First-principles data

compound & space group & system & functional & remark & result \\
\hline
ZrPd5As & P4/mmm, tetragonal & - & optB86b-vdW & - & density of electronic states g(E) within roughly 0.4 eV on either side of the Fermi level 0.374 states/eV per atom \\
Ba2SnTe3 & P-1, triclinic & P replacing Te (5-fold site), on 1 of 18 sublattice sites & hybrid DFT (HSE06) & doubtful: the cells may differ in a second way, such as a distortion that only some of them made, so their differences needn't come from the stated change & energy of substitution 2.08 eV \\
MgIr3 & I4/mmm, tetragonal & neutral Ir-site vacancy (site 1 of 2), 32-site supercell & DFT (r2SCAN) & - & average outward displacement of the defect's nearest neighbors -0.008 Å; largest displacement of a host atom 0.209 Å \\
Ru5NiAl6 & P4/mmm, tetragonal & Fe replacing Ru (site 3 of 3), on 1 of 20 sublattice sites & r²SCAN+rVV10 & - & energy of substitution 0.94 eV \\
(001) Au5Ag6Cu surface & Immm, orthorhombic & 18.1 Å slab & vdW-DF2 & - & work function φ 5.08 eV \\
Pd5Cu2Sb & I4/mmm, tetragonal & - & DFT (r2SCAN) & - & a-axis length 4.063 Å; cell length c 14.22 Å; crystallographic density D_x 11.05 g cm⁻³; average distance from each atom to its closest neighbor 2.644 Å; closest atom–atom distance 2.591 Å \\
(10-11) Ta2Nb5Co6 surface & R-3m, rhombohedral & 8.4 Å slab & DFT (r2SCAN) & - & work function φ 4.26 eV \\
(110) ordered TiIn0.8Al0.2 surface & P4/mmm, tetragonal & 8.3 Å slab & DFT (PBEsol) & - & specific surface energy 1.49 J m-2 \\
CuTiO3 & P-1, triclinic & - & hybrid DFT (HSE06) & - & calculated widest DOS gap near the Fermi level E_F 3.447 eV; calculated energy separation between the highest filled and lowest empty states 3.447 eV; largest single-site spin moment (m_max) 0.757 μ_B \\
Ba3FeN3 & P6_3/m, hexagonal & B replacing N, on 1 of 12 sublattice sites & DFT (PBEsol) & - & a-axis length 8.000 Å; cell length c 5.494 Å; average distance from the dopant site to its nearest neighbor 1.758 Å; relative variation of the volume per atom 2.182 % \\
Pd3V2S8 & P-3m1, trigonal & - & PET-MAD-S 1.6+D3(BJ) (machine-learned potential) & doubtful: it relaxed to a cell whose proportions differ from the given one's by over 8% & B_0 29 GPa \\
GaAl6P3As4 & P-1, triclinic & neutral Al-site vacancy (next to 3 As and 3 P), 28-atom supercell, referenced to the pure elements & r²SCAN+SOC & doubtful: it includes the strain energy of another functional's geometry & formation energy 1.71 eV \\